First-principles data

Task: estimate the HSE06 + SOC result for hole carriers in CaSnS$_{2}$ (#11).
Answer: (PF/τ)_max (300 K, abs(S) ≥ 100 μV/K) 4.8 ×10¹⁰ W/(m K² s), (PF/τ)_max (600 K, abs(S) ≥ 100 μV/K) 9.1 ×10¹⁰ W/(m K² s) and (PF/τ)_max (900 K, abs(S) ≥ 100 μV/K) 14 ×10¹⁰ W/(m K² s)

Task: estimate the HSE06 + SOC result for n-type conduction in HgSnS (#11).
Answer: (PF/τ)_max (900 K, abs(S) ≥ 100 μV/K) 78 ×10¹⁰ W/(m K² s)